Calculated properties

β-silicon nitride in P6_3/m, Hf_Si–P_Si center, charge 0, spin 1/2, about C1 symmetry, nucleus: Si with 4 N at 1.72 to 1.78 Å, 2.88 Å from the atom with the most spin / r2SCAN on HSE06 geometries (remark: this charge is never the stable one) / N↑ − N↓ in the atom's Voronoi cell: 0.147 electrons
α-quartz silica, S_O–O_i center, charge +1, spin 1/2, about C1 symmetry, nucleus: Si with 3 O at 1.57 to 1.59 Å and 1 S at 2.17 Å, 2.17 Å from the atom with the most spin / DD-PBE0 on HSE06 geometries / N↑ − N↓ in the atom's Voronoi cell: 0.003 electrons
reaction Ni(tmeda)Cl2* + SiH3* → Ni(tmeda)Cl* + SiH3Cl* on Ni/Si-terminated NiSi(010) (axes b < a < c), tmeda: tetramethylethylenediamine / optB88-vdW//rev-vdW-DF2 (remark: the same calculation in rev-vdW-DF2 missed its lab check; a pose with a barely broken bond is lower; the path may rise further; only an estimate, as no saddle converged) / activation energy E_a (reference: reactants adsorbed separately): 0.37 eV
monoclinic HfO2 in P21/c, In on Hf's site next to interstitial H, charge -1, spin 1/2, about C1 symmetry, nucleus: Hf with 7 O at 2.07 to 2.25 Å, 3.2 Å from the atom with the most spin / PBEsol on HSE06 geometries (remark: this charge is never the stable one) / N↑ − N↓ in the atom's Voronoi cell: 0.139 electrons
c-indium(III) oxide, point defect Br_O, N↑ − N↓ equivalent to 0 μB at q = +3 and 1 μB at q = +2 / r²SCAN (remark: one charge would lose its carrier to a band; the carrier changes its orbital on the way; from an extrapolated curve; such barriers missed their lab check, and real ones can be far lower) / ΔE_b for electron capture, q = +3 (classical, from potential energy curves along the configuration coordinate): 0.05 eV / Marcus barrier height for electron trapping at the defect with charge +3: 0.01 eV
InAl3P4 in P-43m, point defect Fe_Al, ordered alloy / r2SCAN with HSE06 band edges (remark: not converged with the cell's size; less sure for a partly filled d or f shell; a charge may not be stable; the host's gap may be too narrow; this method missed its lab check) / charge-state transition level (+/0) referenced to the VBM: 0.09 eV / charge-state transition level (+/0) under the CBM: 2.31 eV
cyclo[CH(CH3)CH2CH2CH2CH2] adsorbed on Al-terminated D0₂₃-ZrAl3(110) / rev-vdW-DF2 / r_max(C–C), adsorbate-internal bonds: 1.55 angstrom
gaseous SbH2(NH2), name: amidodihydridoantimony / binary-encounter-Bethe (BEB) theory on Hartree-Fock orbitals with an ωB97M-V threshold (remark: this method missed its lab check) / peak electron-impact total ionization cross section (TICS): 7.90 Å²
(110) CuCl surface, ligand transfer Cl* + HBr → Br* + HCl, which hands Br to a top Cu atom (originally bonded to 3 Cl), 1.60 nm² slab cell / transition-state theory on RPBE//r2SCAN+rVV10 (remark: r2SCAN+rVV10 missed its lab check on barriers; a lower path may exist; the whole slab distorted, so it may not be the real surface) / log10 of the rate per vacant site in s⁻¹ for barrier crossing from the gas phase, 1 Torr and 150 °C: -3.2 / log10 of the rate per vacant site in s⁻¹ for barrier crossing from the gas phase, 1 Torr and 250 °C: -2.2 / log10 of the rate per vacant site in s⁻¹ for barrier crossing from the gas phase, 1 Torr and 350 °C: -1.5
Co(PF3)4(ads) on CoSi2(111) with Si termination and a precoverage of 6.1 Si/nm², slab cell with a surface area of 1.49 nm² / rev-vdW-DF2 (remark: this method missed its lab check on clean surfaces; the surface itself rearranges) / formation energy taking Co(s), HF(g), PH3(g) and H2(g) as the reference states: -8.92 eV / weakening of adsorption relative to the clean surface (positive if weaker): -1.28 eV
HfZrO4 (HZO) in Pc, La_Zr–Ta_Hf center, polar orthorhombic phase, Hf and Zr in alternate (001) planes, charge -1, spin 1/2, about C1 symmetry, nucleus: Hf with 7 O at 2.05 to 2.26 Å, 3.83 Å from the atom with the most spin / PBEsol on HSE06 geometries / N↑ − N↓ in the atom's Voronoi cell: 0.005 electrons
threefold-coordinated Ge with two O and one Ge neighbours and an unpaired dangling bond, near the GeO2/Ge(001) interface (model 2), 1.1 Å into the amorphous GeO2 from interface 1, total charge 0, reaction: Ge-H + H′2 → Ge-H′ + HH′ / RPBE (remark: one path at one site in one model; not checked against measurements) / IS energy vs. isolated neutral passivated site + H2(g): 0.38 eV / relative energy of the transition structure (zero: neutral passivated defect alone + gaseous H2): 3.08 eV / E_FS relative to isolated neutral passivated site + H2(g): 0.95 eV
amorphous In-Zn mixed oxide with a molar In-to-Zn ratio of 1:1, In atom (bonded to 6 O; 3.67 Å from the defect) at an O vacancy holding two H (charge 0; as two H on metals; the missing O was bonded to 3 In and 1 Zn; nearest metals Zn at 1.9 Å, In at 2.1 Å, In at 2.2 Å, In at 2.8 Å and In at 3.0 Å) / r²SCAN (remark: such values missed their lab check, which had only other elements; a learned potential made the glass) / ¹¹⁵In nuclear quadrupole coupling constant (C_Q): -139 MHz / EFG tensor asymmetry: 0.86
bare Ge(100), with buckled dimers (p(2×2)), band of the C-H stretch of CH3 bonded to C (one mode per cell) at the reacting site after the step Hf(NEtMe)4 → Hf(NEtMe)3* + NEtMe*, 1.3 nm² cell / rev-vdW-DF2 (remark: the product may have lower forms) / harmonic frequency: 2981 cm^-1
B-Nb2O5 in C2/c, Sr on Nb's site / r2SCAN with HSE06 band edges (remark: a further charge may be stable) / most positive thermodynamically stable charge state: 3 e / lowest stable defect charge state: -3 e
HfO2 (polar orthorhombic, No. 29) doped with Y and Mo on 12.5% and 6.25% of the cation sites respectively, stress-free, Hf26Y4Mo2O64 SQS supercell, one configuration / PBEsol / ε_r^S (static, mean): 24.4 / ε_aa(0) at fixed strain, a being the long axis: 20.5 / clamped static relative permittivity along b: 27.4 / static relative permittivity ε_r along the polar c-axis at constant strain: 25.2